First-principles data

triclinic AsCl2Br [#1], pressure: 2 GPa
functional: HLE17
calculated band gap: 2.86 eV

A15 Ta3Au [Pm-3n], +1% biaxial strain in the (001) plane
functional: MACE-MPA-0 (machine-learned potential)
remark: without LO-TO splitting
highest zone-center phonon: 89 cm⁻¹

orthorhombic Ga2LaSr [#38]
functional: HSE06
density of states within about 0.2 eV of the Fermi level: 0.669 states/eV per atom
mean Fermi velocity: 2.834 10⁵ m/s

monoclinic SnHgAg2STe3 [#8], pressure: 4 GPa
functional: PBEsol
remark: doubtful: the gap is so narrow that the bands may be crossed or inverted
calculated smallest direct gap: 0.290 eV

tetragonal Al3PAs2 [#119], biaxially strained by +1% in the (001) plane
functional: SG4
volume: 22.1 Å³ per atom

rhombohedral AlCl3 (aluminum chloride) [#148]
functional: vdW-DF2
lowest optical phonon at the zone centre (negative if imaginary): 111.0 cm⁻¹

Ti3Co2Cu3 [P-62m]
functional: EAM (force field)
remark: without LO-TO splitting
highest zone-center phonon: 322 cm⁻¹

Te4Sb3AsI4 [Cm]
functional: rVV10
calculated band gap: 0.77 eV

rhombohedral AlZnSbS [#160]
functional: r²SCAN
remark: doubtful: the gap is so narrow that the bands may be inverted
electron effective mass: 0.16 electron masses

cubic NbAu3Te4 [#215], biaxially strained by -2% in the (110) plane
functional: TM
calculated band gap: 0.92 eV

trigonal AlGaBP3 [#156]
functional: HSE06
calculated band gap: 1.68 eV

cubic CsLiSO4 (cesium lithium sulfate) [#216], using the CsLiSeO4 cell parameters
functional: PBEsol
static dielectric constant: 11.1

tetragonal Al3CuNiIr [#99]
functional: MACE-MPA-0 (machine-learned potential)
remark: without LO-TO splitting
highest zone-center phonon: 360 cm⁻¹

orthorhombic Pb2HfGeO8 [#35]
functional: r²SCAN
lowest optical phonon at the zone centre (negative if imaginary): 70.24 cm⁻¹

trigonal NbZnF6 [#149], pressure: 15 GPa
functional: LDA
density of states within about 0.2 eV of the Fermi level: 1.120 states/eV per atom

trigonal WVAl [#156]
functional: LAK
volume: 15.0 Å³ per atom